DFT results

[DFT-LDA] Ag2TeI4 in I4/m (remark: doubtful): directionally averaged hole effective mass (harmonic mean) = 1.466 mₑ
[DFT (PBEsol)] LiLuPdSn in F-43m, #216: directionally averaged hole effective mass (harmonic mean) = 0.233 mₑ, Hill-averaged shear modulus GH = 54.36 GPa, E_Hill = 137.4 GPa, C11 = 139.7 GPa, C12 = 75.96 GPa
[DFT (PBEsol)] AgBiSeF2 in Cmcm, #63: directionally averaged hole effective mass (harmonic mean) = 0.458 mₑ, max. Γ phonon freq. (computed cell) = 366.2 cm-1
[DFT (PBEsol)] LiCu3SSe in P3m1, #156: directionally averaged hole effective mass (harmonic mean) = 0.591 mₑ
[r2SCAN+D4+SOC] ordered Ga0.5Al0.5Sb in Pmn21, #31: directionally averaged hole effective mass (harmonic mean) = 0.133 mₑ
[DFT (PBEsol)] ScInO3 in Pnma: directionally averaged hole effective mass (harmonic mean) = 1.596 mₑ, Hill-averaged shear modulus GH = 51.05 GPa, E_Hill = 138.2 GPa, max. Γ phonon freq. (computed cell) = 648.0 cm-1, Poisson's ratio νH in the Hill approximation = 0.354, longitudinal sound speed in the polycrystalline material = 6.238 km/s
[DFT (PBEsol)] Tl2NiBr5 in I4mm, #107 (remark: doubtful: the gap is so narrow that the bands may be inverted): directionally averaged hole effective mass (harmonic mean) = 1.095 mₑ
[r2SCAN meta-GGA] NaYAs2O7 in C2, #5 (remark: doubtful): directionally averaged hole effective mass (harmonic mean) = 3.691 mₑ